First-principles data

We ran PET-MAD-S 1.6 (machine-learned potential) on a substitutional Ti impurity at the Hf site in Co$_7$Hf$_4$Ge$_6$ (space group Im$\bar{3}$m) (on 1 of 8 sublattice sites) and found that its substitution energy is 0.35 eV.
We ran r²SCAN on a (100)-cut slab of Ir$_2$SrSi$_2$ (slab thickness of about 8 Å, indexed in the ordered cell, Ir atoms nearest the surface replaced with Ru) and found that its density of states within about 0.2 eV of the Fermi level is 0.467 states/eV per atom.